Calculations on the (010) TiSi surface (Cmmm, no. 65) (thickness t = 8.4 Å) with vdW-DF-cx yield a work function φ of 3.7 eV. Calculations on a sheet of ZrHf3Se7Te with PBE (remark: doubtful) yield a work function φ of 5.0 eV. Calculations on the (11-20) ordered SnS0.5Se0.5 surface (R-3m, no. 166) (thickness t = 6.3 Å) with r²SCAN yield a work function φ of 4.1 eV. Calculations on the (001) cubic RhSi surface (P213, no. 198) (thickness t = 7.1 Å) with PBEsol yield a work function φ of 4.5 eV.